{"compound": "tetragonal Mg6Zn2GaN", "space_group": "P4/mmm", "method": "DFT-PBE", "energy of formation [eV/atom]": 0.1}
{"compound": "tetragonal MgLa2O4", "space_group": "I4/mmm", "system": "[110]–[001] shear strain: +2.25%", "method": "MACE-MPA-0+D3(BJ) (machine-learned potential)", "energy relative to the unstrained cell [meV/atom]": 1.599, "shear stress [GPa]": 1.694}
{"compound": "orthorhombic Fe3Ni3Si2", "space_group": "Pmmm", "system": "(100) biaxial strain, ε = -2%", "method": "DFT-PBE", "longest distance from Fe to its first shell of neighbours [Å]": 2.514, "strain normal to the (100) plane [%]": 2.727}
{"compound": "In2Ga3Sb5", "space_group": "R3m", "experiment": "Ga0.6In0.4Sb (alloy, F-43m): band gap 0.4 eV (polycrystal, 300 K, electrical and optical)", "method": "DFT-r2SCAN", "calculated band gap [eV]": 0.0}
{"compound": "tetragonal TiSiN", "space_group": "I41md", "system": "(001) biaxial strain, ε = +1.6%", "method": "DFT-PBE", "net moment [μB/atom]": 0.2}
{"compound": "GeI2", "system": "nanosheet", "method": "HSE06@PBE", "calculated smallest direct gap [eV]": 3.225}
{"compound": "orthorhombic GeSi2O6", "space_group": "C222", "system": "(100) biaxial strain, ε = +2.4%", "method": "HSE06@PBE", "calculated band gap [eV]": 6.4}
{"compound": "monoclinic RuNi3Si4", "space_group": "Pm", "system": "(001) biaxial strain, ε = +1%", "method": "CHGNet 0.3.0 (machine-learned potential)", "volume [Å³/atom]": 13}
{"compound": "Sn6C5Ge", "space_group": "P3m1", "system": "at 4.5 GPa", "method": "DFT-PBEsol", "lattice constant a [Å]": 3.559, "lattice constant c [Å]": 18.43, "density [g/cm³]": 6.941, "mean distance to the nearest neighbour [Å]": 2.196, "mean distance from the Sn site to its first shell of neighbours [Å]": 2.169}
{"compound": "orthorhombic Sc2InAlN4", "space_group": "Pmmm", "method": "DFT-PBE", "mean electron mass [m_e]": 0.27}
{"compound": "monoclinic HfSn2S6", "space_group": "C2/m", "method": "PBE+D3(BJ)", "lattice constant a [Å]": 13.16, "lattice constant b [Å]": 3.640, "lattice constant c [Å]": 8.687, "density [g/cm³]": 5.008, "mean distance to the nearest neighbour [Å]": 2.559, "β of the conventional cell [°]": 104.2}
{"compound": "rock salt AgCl", "system": "(111) biaxial strain, ε = -2%", "experiment": "unstrained AgCl (Fm-3m): static permittivity 11.2 (293 K, at 10 kHz)", "method": "DFT-PBE", "static permittivity": 15}